[r2SCAN+rVV10] a shorted capacitor of wurtzite Zn0.67Mg0.33O (0001) between Rh(111) electrodes, 8 cation planes thick, ordered alloy with zigzag chains of the rarer cation, fcc Rh strained to fit the film, abrupt single-domain model (remark: not checked against measurements): out-of-plane strain in the film's middle (relative to the bulk at the same in-plane lattice) = 0.1 %, mean out-of-plane polar cation-anion offset in the bulk = 0.61 Å